Calculations on CaCN2 (space group R-3m) (-0.5% biaxial strain in the (0001) plane) with DFT (r2SCAN) yield a mean electron effective mass of 0.59 electron masses.
With PBE+D3(BJ), we obtain for monoclinic PtTiS₂Se₂ (space group P2/m) a volume of 20 Å³ per atom.
With mBJ, we obtain for rhombohedral manganese orthotellurate (space group R-3) (under biaxial strain of +2% in the (0001) plane) (remark: not the ground state) a net magnetic moment of 1.5 μB per atom.
With HSE06@PBE, we obtain for orthorhombic ZnMgO₂ (space group Ima2) (+0.75% strain applied along the [010] axis) a theoretical band gap of 3.6 eV. Experiment gives Mg0.5Zn0.5O (alloy) a band gap of 4.5 eV (film, metastable solid solution).
Calculations on monoclinic MoNb₂HfN₄ (space group Cm) (-0.75% strain applied along the [001] axis) with DFT (PBE) yield a lattice constant a of 12.30 Å, a lattice constant b of 2.995 Å, a lattice constant c of 5.129 Å, a density of 9.980 g/cm³, a mean distance to the nearest neighbour of 2.186 Å and a shortest distance from Mo to its first shell of neighbours of 2.163 Å.
With PET-OMat-S (machine-learned potential), we obtain for CuAu-ordered Ga₂AsSb (space group P-4m2) a volume of 27 Å³ per atom.
With DFT-LDA, we obtain for ScAu2 (space group I4/mmm) a volume of 17 Å³ per atom.
With PET-OMat-S (machine-learned potential), we obtain for orthorhombic AgRb₂Sb (space group Cmcm) (under biaxial strain of +1.6% in the (100) plane) an energy relative to the unstrained cell of 2.213 meV/atom and a mean in-plane stress, positive in tension of 0.554 GPa.